Computed values

According to r2SCAN+rVV10, VMoO4F2 in #11 (remark: the magnetic order is undecided) has a maximum on-site magnetic moment of 0.32 Bohr magnetons, a saturation magnetization of 0.00 T, an abs(P(EF)) of 0.0 % and an energy by which FM order is favored over the best competing order of -3.9 meV per magnetic atom.
At the r2SCAN+rVV10 level, Na3ThCl7 in P63mc shows a formation energy from the elements of -2.31 eV atom⁻¹.
At the r²SCAN level, CsBiTa2O7 in #38 shows a V/N of 16.0 Å3/atom.
At the r²SCAN level, AgSn2SbTe4 in R-3m shows a magnetic moment per atom of 0.00 μB per atom.
At the r2SCAN+U+rVV10 level, K2MoBr2Cl4 in #87 shows a formation energy from the elements of -1.55 eV atom⁻¹.
According to r2SCAN linear response, CdFe2Se4 in #82 (transition: Curie) has a Curie-Weiss temperature from linear response of -1214 K and a spin-wave bandwidth (linear response) of 171 meV.
According to r2SCAN+U, Tl2VO3 in P21/m has a formation energy from the elements of -1.64 eV atom⁻¹.
According to r2SCAN+U, TaMo2O6 in #7 has a maximum on-site magnetic moment of 1.69 Bohr magnetons, a saturation magnetization of 0.00 T and an energy by which FM order is favored over the best competing order of -9.6 meV per magnetic atom.